Computed values

Calculations on orthorhombic Al4 Mo1 Ni1 (space group F222) with r2SCAN yield a density of 5.14 g/cm³, an energy above competing phases of 117 meV/atom, a cohesive energy of 4.48 eV/atom and a states at Fermi level of 0.01 per eV per atom.
With HSE06, we obtain for rhombohedral Br2 Zr1 (space group R-3m) a calculated least direct gap of 1.84 eV.
Calculations on cubic Ni1 O1 Pd2 Ti3 (space group Fd-3m) with r2SCAN yield a volume of 13.1 Å³/atom.
With r2SCAN, we obtain for cubic Al1 Ca1 La1 O6 Si1 (space group F-43m) a net magnetic moment of 0.00 μB/atom.